First-principles data

- ordered Zr₀.₅Hf₀.₅O₂ (space group P-4m2): PBEsol cell volume per atom 11.0 Å³/atom